DFT results

Formula & Space group & Functional & Remark & Formation enthalpy [eV/atom] & experiment \\
\hline
luzonite Al$_{0.25}$Ga$_{0.75}$As & - & PW91 & - & -0.39 & - \\
ordered Cd$_{0.8}$Zn$_{0.2}$Te & #44 & PET-OMat-S (machine-learned potential) & - & -0.46 & - \\
ordered Ta$_{0.25}$Nb$_{0.75}$As$_{0.5}$P$_{0.5}$ & #8 & PET-OMAD-S (machine-learned potential) & - & -0.89 & - \\
ordered Ge$_{0.25}$Sn$_{0.25}$Si$_{0.5}$O$_2$ & #143 & MACE-MPA-0+D3(BJ) (machine-learned potential) & - & -2.28 & - \\
YAlO3 & R32 & MACE-MPA-0 (machine-learned potential) & - & -3.24 & YAlO3 (perovskite, Pnma): formation enthalpy -1813.4 kJ/mol (298 K) \\
PbS$_2$Se$_2$Sn$_3$ & #123 & PET-OMat-S (machine-learned potential) & - & -0.44 & - \\
Sb$_3$Se$_8$ & #148 & DFT-PBEsol & - & -0.05 & - \\
Mo$_3$Te$_3$Tl & #176 & SevenNet-l3i5 (machine-learned potential) & - & -0.33 & - \\
C$_3$NbTa$_2$ & #71 & DFT (LDA) & doubtful: it includes the strain energy of another functional's geometry & -0.70 & - \\
ordered Hf$_{1.5}$Zr$_{1.5}$CN$_2$ & #6 & DFT-PBEsol & - & -1.68 & - \\
C$_5$Ta$_4$Zr & #12 & PET-MAD-S 1.6 (machine-learned potential) & - & -0.81 & - \\
As$_3$K$_5$Sr$_2$ & #139 & PET-OMat-S+D3(BJ) (machine-learned potential) & - & -0.60 & - \\